First-principles data

Ti<sub>2</sub>Co<sub>3</sub>Cu<sub>3</sub> in Fmmm
functional: DFT-PBEsol
density of states within about 0.4 eV of the Fermi level: 0.514 states/eV per atom
highest zone-centre vibration of the computed cell: 313.9 cm⁻¹

CuNb<sub>2</sub>Se<sub>6</sub>, substitutional S impurity at the Se site (site 2 of 3) in a sheet, 1-in-18 replacement
functional: DFT-r2SCAN
density of states within about 0.4 eV of the Fermi level: 0.347 states/eV per atom